Simulation summary

Compound, Case, Theory, Remark, ⁶⁷Zn NMR quadrupolar coupling parameter C_Q [MHz], Asymmetry parameter η of the electric field gradient tensor
non-crystalline InGaZnO4, "Zn atom (bonded to 5 O; to 4 O without the defect; 2.75 Å from the defect) at interstitial H (charge +1; as a hydroxyl; nearest metals In at 2.5 Å, Ga at 2.6 Å, Ga at 2.7 Å, Zn at 2.7 Å and In at 3.0 Å)", DFT (r2SCAN), such values missed their lab check; a learned potential made the glass, 21.0, 0.75